Compound  Symmetry  Case  Method  Result
Cu2AlBSe4  I-4  -  DFT (r2SCAN)  bulk modulus B 83 GPa
Rh2O3(II)-type aluminum(III) oxide  -  ion: O, by: vacancy, directions: 1  a learned potential (on structures that it relaxed and DFT didn't)  ML-potential V_O hopping barrier E_mig for the easiest percolating pathway 1.35 eV